With r2SCAN+rVV10//rev-vdW-DF2, we obtain for the reaction Mo((CH3)3CN)2(N(CH3)2)* → Mo((CH3)3CN)(N(CH3)2)* + (CH3)3CN* on Si-terminated tetragonal MoSi2(112) (remark: the same calculation in rev-vdW-DF2 missed its lab check; a lower path, on which other bonds change too, may exist) an activation energy from the adsorbed reactant of 1.23 eV.
With HSE06-D3(BJ), we obtain for the band of the Si-O stretch of O bonded to two Al and Si (mixed with the skeletal bend at Si bonded to three C and O; one mode per cell) at the reacting site after the step O-H* + SiMe3Cl → O-SiMe3* + HCl on hydroxyl-covered (0001) face of alpha-Al2O3 with 15.3 bridged OH groups/nm² (cell covering 1.4 square nanometres) (remark: not checked against measurements; the product may have lower forms) an IR intensity per cell with the field normal to the surface of 190 km/mol.
Calculations on a Pca2_1 HfO2 (110) slab in vacuum (8 cation layers) (c as the polar axis, 1 surface oxygen exchanged one-for-one for NH on each side per 36 Å² cell) with r2SCAN+rVV10 (remark: not checked against measurements) yield a polar displacement at the film center normalized to the bulk value (along the bulk polar direction) of 97 %, a mid-film cation–anion polar displacement (in-plane magnitude) of 0.279 Å and an out-of-plane polar displacement of cations relative to anions at the film centre (magnitude) of 0.000 Å.
Calculations on an O atom (bonded to 2 Ga and 1 Zn; 2.69 Å from the defect) at an O vacancy holding two H (charge +2; as one H on metal and a hydroxyl; the missing O was bonded to 2 In and 2 Zn; nearest metals Zn at 1.8 Å, In at 2.1 Å, In at 2.4 Å, Zn at 3.0 Å and Ga at 3.4 Å) in amorphous In-Ga-Zn-O (In:Ga:Zn = 1:1:2) with HSE06 on r2SCAN geometries (remark: such values missed their lab check; a learned potential made the glass) yield an oxygen-17 quadrupolar coupling C_Q of 4.11 MHz.
Calculations on an O atom (bonded to 3 In; 3.21 Å from the defect) at an O vacancy (charge +2; the missing O was bonded to 4 In; nearest metals In at 2.1 Å, In at 2.2 Å, In at 2.9 Å, In at 3.0 Å and In at 3.9 Å) in amorphous-phase In2O3 with DFT-r2SCAN (remark: such values missed their lab check; a learned potential made the glass) yield an oxygen-17 quadrupolar coupling C_Q of 5.56 MHz and an asymmetry parameter of the nuclear quadrupole interaction of 0.40.
With DFT-r2SCAN, we obtain for a freestanding 3.08-nm-thick (111)-oriented thin film of Ag (Fm-3m) (thickness 13 ML, temperature 300 K, current direction [1-21]) (remark: not checked against measurements) a ballistic conductance per width G/W at -0.2 eV relative to the Fermi level of 32.9 G₀/nm, a ballistic conductance per width G/W at -0.1 eV relative to the Fermi level of 33.0 G₀/nm, a ballistic conductance per width G/W at +0.1 eV relative to the Fermi level of 33.7 G₀/nm and a ballistic conductance per width G/W at +0.2 eV relative to the Fermi level of 33.9 G₀/nm.
Calculations on SnS-structured SnS in the monolayer limit (strained by +2% along armchair and clamped along zigzag, atoms relaxed from a polar structure) with DFT-PBEsol (remark: not checked against measurements) yield a vacuum-aligned VBM (upper-side vacuum) of -4.521 eV and a vacuum-aligned CBM (top-side vacuum reference) of -3.286 eV.
Calculations on Al(Me-amd)I* + I* formation from Al(Me-amd)I2* on the Al/Sc-terminated (111) facet of Al3Sc (Me-amd: N,N'-dimethylacetamidinate) with harmonic transition-state theory on RPBE//rev-vdW-DF2 (remark: an adsorbate has partly split) yield a log₁₀ of the forward rate constant kf (s⁻¹) at 200 °C of 11.6, a log₁₀ of the forward rate constant kf (s⁻¹) at 300 °C of 11.7 and a log₁₀ of the forward rate constant kf (s⁻¹) at 400 °C of 11.8.
With r2SCAN on HSE06 geometries, we obtain for Au on Si's site in α-quartz SiO2 (P3221) (charge 0, spin 1/2, about C1 symmetry, nucleus: O with 1 Si at 1.65 Å and 1 Au at 1.88 Å, with the most spin) (remark: in a test radical the isotropic part was over 25% off the all-electron value) a ¹⁷O A_iso of -32.7 MHz and a ¹⁷O anisotropic hfi parameter (A∥ − a)/2 of -53.6 MHz.
With ωB97M(2)//PBE0-D3(BJ), we obtain for the gas-phase reaction Al(CH3)Br2 → AlBr + CH3Br (remark: the same calculation in ωB97M-V missed its lab check on main-group barriers; the program warned about an electronic state) a single-step activation enthalpy at 298 K of 421.0 kJ mol⁻¹.
Calculations on an added fluorine atom in amorphous WSi2 (in one cell, at the highest saddle of the easiest endless path, with nearby atoms Si 1.70, W 2.15, Si 2.49 Å away, without zero-point energy) with PBEsol on rescaled r2SCAN geometries (remark: not checked against measurements; a most stable site has a host atom moved to another place, and a lower one may have been missed; an unconverged hop may be higher; for H in metallic glasses such barriers are mostly above the measured ones; a learned potential made the glass) yield a diffusion barrier of 2.33 eV.
With transition-state theory on ωB97M(2)//PBE0-D3(BJ), we obtain for the gas-phase reaction PH2(OiPr) → PH2(OH) + propene (remark: not checked against measurements) a log10[k∞(200 °C)/s⁻¹] of -13.8, a log10[k∞(300 °C)/s⁻¹] of -9.0 and a log10[k∞(400 °C)/s⁻¹] of -5.5.
Calculations on a pair of neutral K and Tc atoms in vacuum (vs. Ecm, classical scattering on the repulsive part of V(r), lowest state found) with scalar-relativistic MP2 (remark: not checked against measurements; less sure, as one determinant describes the pair poorly) yield a momentum transfer cross-section σmt at a collision energy of 100 eV of 3.94 Å², a momentum transfer cross-section σmt at a collision energy of 300 eV of 2.42 Å², a momentum transfer cross-section σmt at a collision energy of 1000 eV of 1.29 Å² and a momentum transfer cross-section σmt at a collision energy of 3000 eV of 0.630 Å².
Calculations on the Si knock-on in Si (Fd-3m) (T = 0 K, 144 atoms, CN = 4 (Si), initial velocity along [-1 0.19 0], 47° off the PKA→bonded neighbor vector, impact parameter b = 1.5 Å to Si 4.3 Å ahead) with r2SCAN molecular dynamics yield a highest kinetic energy reached by any atom except the primary knock-on atom after a recoil of 6.91 eV of 1.1 eV, a highest kinetic energy reached by any atom except the primary knock-on atom after a recoil of 9.95 eV of 2.5 eV, a highest kinetic energy reached by any atom except the primary knock-on atom after a recoil of 11.9 eV of 1.4 eV, a highest kinetic energy reached by any atom except the primary knock-on atom after a recoil of 14.3 eV of 1.9 eV, a highest kinetic energy reached by any atom except the primary knock-on atom after a recoil of 17.2 eV of 2.8 eV and a highest kinetic energy reached by any atom except the primary knock-on atom after a recoil of 20.6 eV of 3.3 eV.
With PBE0-D3(BJ)//ωB97X-D3(BJ) (ωB97X-V for some structures), we obtain for the bimolecular oxidative-addition reaction between Ru(C6H6)(g) and NH3(g) producing RuH(C6H6)(NH2)(g) (remark: the same calculation in ωB97M-V missed its lab check on activation energies) an activation enthalpy at 298 K relative to the separated reactants on the triplet surface of 5.4 kJ mol⁻¹.
Calculations on a Ga atom (bonded to 4 O at 1.82 to 1.91 Å) in a-InGaZnO4 obtained at a quenching rate of 270 K ps⁻¹ (defect-free, melt-quenched sample 8) with HSE06 on r2SCAN geometries (remark: such values missed their lab check; a learned potential made the glass) yield a nuclear quadrupole coupling constant C_Q of ⁷¹Ga of -21.0 MHz.